crystal & system & method & remark & log10(ν / s⁻¹) of the reaction out of the adsorbed state at 250 °C & base-10 logarithm of the unimolecular rate constant from the adsorbed state in s⁻¹ at 250 °C \\
\hline
clean TiN(100) & reaction [C5H7O2]* + Mo(MeCp)(CO)2(NO) → [C5H7O2]Mo(MeCp)(CO)(NO)* + CO (Mo(MeCp)(CO)2(NO) = dicarbonyl(methylcyclopentadienyl)(nitrosyl)molybdenum) at a full inhibitor layer of acetylacetone (enol) (bound by Hacac → C5H7O2* + ½ H2; 3.4 per nm²), 1.78 nm² supercell, gas pressure 10 Pa & transition-state theory on r²SCAN+rVV10 & not checked against measurements; from a constrained structure, not a true saddle; its electronic state is in doubt; with estimated vibrations & 10.5 & -25.2 \\